We ran HSE06 on the (010) surface of Sc7Co2S2 [Imm2] (13.5 Å film) and found that its work function Φ is 3.63 eV.

When a freestanding sheet of MoReS3Te [Pmn21] (1-layer slab) is calculated with HSE06+D3(BJ) (remark: doubtful), the work function Φ is 4.68 eV.

When a Mn8Co(101) slab [I4/mmm] (slab thickness = 9.4 Å) is calculated with GGA-PBEsol (remark: doubtful), the work function Φ is 4.16 eV.

We ran r²SCAN+SOC on the (100) surface of Sc2As [P4/nmm] (11.8 Å film) and found that its work function Φ is 3.44 eV.

We ran HSEsol on a SrRhSn(100) slab [P4/nmm] (slab thickness = 9.0 Å) and found that its work function Φ is 3.22 eV.

We ran HSE06 on arsenic on the sulfur site in a sheet of niobium disulfide (site fraction 1/24) and found that its work function Φ is 5.61 eV.

We ran OFR2 on a Cu4Al3(11-20) slab [R3m] (slab thickness = 5.4 Å) and found that its work function Φ is 4.26 eV.

When the (101) surface of SrRhGa [P4/nmm] (7.5 Å film) is calculated with r²SCAN+SOC, the work function Φ is 3.57 eV.

When the (010) surface of Ti3Ru [Cmcm] (8.8 Å film) is calculated with r²SCAN, the work function Φ is 4.17 eV.

We ran GGA-PBEsol on an YSc2PtGa3Ge2(010) slab [Amm2] (slab thickness = 5.9 Å) and found that its work function Φ is 3.62 eV.

When a Sc4Ga2O(100) slab [I4/mmm] (slab thickness = 10.4 Å) is calculated with GGA-PBEsol, the work function Φ is 3.20 eV.

We ran r²SCAN on a double perovskite Ba2YOsO6(110) slab (slab thickness = 8.8 Å) (remark: not the ground state) and found that its work function Φ is 3.43 eV.